compound & symmetry & system & theory & result \\
\hline
NbW$_7$ & R-3m, no. 166 & point defect Nb$_{W}^{×}$ (site 2 of 3), 32-site supercell & HISS & near-Fermi-level density of states (DOS, window half-width ≈ 0.4 eV) 0.276 states/eV per atom \\
Co$_3$SiTi$_2$ & P6$_3$/mmc, no. 194 & - & HSE06 & near-Fermi-level density of states (DOS, window half-width ≈ 0.4 eV) 0.587 states/eV per atom \\
Fe$_5$Ni$_2$PdPt$_2$ & P4mm, no. 99 & point defect Mo$_{Fe}$ (next to 4 Fe and 8 Ni), x_Mo = 20% & SOGGA & near-Fermi-level density of states (DOS, window half-width ≈ 0.4 eV) 0.870 states/eV per atom; near-E$_F$ spin polarization -28.14 %; net spin magnetic moment per cell 12.84 Bohr magnetons; maximum atom-resolved spin moment 2.829 Bohr magnetons \\
Ca$_3$LaO$_{12}$Ti$_4$ & Pm, no. 6 & point defect F$_{O}$ (site 4 of 8), 1/24 substitution & HSE06 & near-Fermi-level density of states (DOS, window half-width ≈ 0.4 eV) 0.214 states/eV per atom \\